Simulation summary

amorphous indium gallium zinc oxide with an atomic ratio of In:Ga:Zn = 1:3:6, In atom (bonded to 5 O; 3.86 Å from the defect) at interstitial H (charge +1; as a hydroxyl; nearest metals Zn at 2.4 Å, Zn at 2.4 Å, Zn at 2.6 Å, Ga at 2.8 Å and Zn at 2.8 Å) by HSE06 on r2SCAN geometries (remark: such values missed their lab check, which had only other elements; a learned potential made the glass; includes a lasting rearrangement of the glass) -> quadrupole coupling C_Q of ¹¹⁵In 334 MHz
conversion of cyclo[CH(SiH₂)CHCHCHCH](ads) to Cp(ads) and SiH₂(ads) on HfSi(210) terminated by silicon (cell setting b < c < a) by optB88-vdW//rev-vdW-DF2 (remark: not checked against measurements) -> reaction energy (each species adsorbed separately) -0.82 eV
pseudomorphic Si0.75Ge0.25 on Si(001), Ge atom (bonded to 4 Si at 2.39 to 2.42 Å; 3.8 Å from the defect's centre; 6.2 Å into the Si0.75Ge0.25 from the other interface) at a Ge vacancy (charge -1; spin moment 1 μB; 7.6 Å into the Si0.75Ge0.25 from the interface) in a stack by PBEsol ΔSCF on HSE06 geometries (remark: atoms' shifts narrowly missed their lab check; one small model of the interface; the mean of any spin-split line) -> core-level Ge 2p binding-energy shift (relative to the same atom without the defect) -0.30 eV
hydroxyl-terminated monoclinic HfO₂ (-111) (terminal OH: 2.3 nm⁻², bridging OH: 2.3 nm⁻², H₂O: 2.3 nm⁻²), surface O atom (bonded to H and 2 Hf; 0.6 Å below the adsorbate-free surface's top heavy atom) beside the adsorbed product of the step O-H* + Zr(NMe2)4 → O-Zr(NMe2)3* + HNMe2, adsorbed at a surface density of 0.76 × 10¹⁴ per cm² by r2SCAN on r2SCAN+rVV10 geometries (remark: the product may have lower forms) -> Bader charge of O (ground state) -1.31 e, Bader charge of O (with the core hole, counting its charge) -0.84 e
rutile germanium dioxide, Rh substituting for Ge (Rh_Ge), net spin moment: 2 μB for charge +1, 1 μB for charge 0 by DFT-HSE06 (remark: such barriers missed their lab check, and real ones can be far lower) -> classical capture barrier from the configuration-coordinate curves (electron capture at charge +1) 1.96 eV, Marcus capture barrier (electron capture at charge +1) 2.11 eV, classical capture barrier from the configuration-coordinate curves (hole capture at charge 0) 0.00 eV, Marcus capture barrier (hole capture at charge 0) 0.00 eV
interfacial Si dangling bond (C₃ back-bonds) at nitrided SiO₂ on polar 4H-SiC, 0.7 Å into the 4H-SiC from interface 1, the Si face, (0001), of 4H-SiC against nitrided SiO2, total charge 0, reaction: Si-H + HCl → Si-Cl + H2 by RPBE (remark: one path at one site in one model; the products have a lower arrangement; not checked against measurements) -> energy of the final state relative to the neutral passivated site alone and HCl in the gas 2.19 eV
inward diffusion of Cl at the Si-terminated hexagonal MoSi₂(10-11) surface, 1.4 × 10¹⁴ Cl atoms/cm², from the preferred adsorption site to the preferred site up to 2.15 Å below the surface by rev-vdW-DF2 (remark: not checked against measurements; a lower route may have been missed; the saddle leads to a state with a displaced host atom) -> overall barrier (without zero-point energy) 7.59 eV, zero-point correction to the barrier 0.02 eV, rate prefactor (300 °C) 1.2e+12 s⁻¹
gas-phase Ti(CH₃CH(CH₃)O)4 + HI → Ti(CH₃CH(CH₃)O)3I + CH₃CH(CH₃)OH by r2SCAN-D4//ωB97X-D3(BJ) (remark: the same calculation in ωB97M-V missed its lab check on transition metals' reaction enthalpies) -> reaction enthalpy at 298 K -23.1 kJ/mol
HZO in Pc, no. 7, Rh substituting for Hf (Rh_Hf), polar orthorhombic phase, Hf and Zr in alternate (001) planes, charge +1, spin 1, about C1 symmetry, nucleus: Zr with 7 O at 2.06 to 2.28 Å, 3.64 Å from the atom with the most spin by PBEsol on HSE06 geometries (remark: hardly checked against measurements for such a metal; the isotropic part is numerically unsure by about 3 MHz; the isotropic part lacks core polarization) -> isotropic ⁹¹Zr hyperfine coupling a -5.27 MHz
clean AlAs(001) in its c(4×4)-β reconstruction, reaction AsH3(g) → AsH2* + H* (dissociative adsorption) at the two atoms of one dimer (bare As and bare As), mid-block dimer, 1.28 nm² cell by r2SCAN+rVV10 (remark: this method missed its lab check on barriers; other bonds change too) -> reverse barrier 0.46 eV
2H-aluminum nitride, defect pair of Zn substituting for Al and an Al vacancy (Zn_Al–V_Al), μ_tot(q = -2) = 2 μB, μ_tot(q = -3) = 1 μB, q = -3 in a metastable atomic configuration by HSE06 + one-dimensional multiphonon theory (remark: the pair isn't bound at some charges; from an extrapolated curve; other routes probably dominate; such values missed their lab check badly, and real capture can be far faster) -> direct multiphonon capture cross-section at 300 K (hole capture at charge -3) 1.9e-24 cm², direct multiphonon capture cross-section at 150 K (hole capture at charge -3) 1.7e-24 cm², direct multiphonon capture cross-section at 450 K (hole capture at charge -3) 6e-24 cm², direct multiphonon capture coefficient at 300 K (hole capture at charge -3) 1.8e-17 cm³/s, activation energy of the capture cross-section near 300 K (hole capture at charge -3) 0.04 eV
a 6-atom Sb cluster on bare RuO2(110), lowest heaped or upright form by DFT-PBEsol (remark: the slab's magnetism may be an artefact) -> shortest Sb-Sb distance within the cluster 2.76 Å, shortest distance to a surface O atom 2.03 Å, net Bader charge on the cluster 3.13 e, net Hirshfeld spin moment on the cluster 0.0 μB, adhesion energy against the free cluster frozen in this shape (positive if bound) 8.53 eV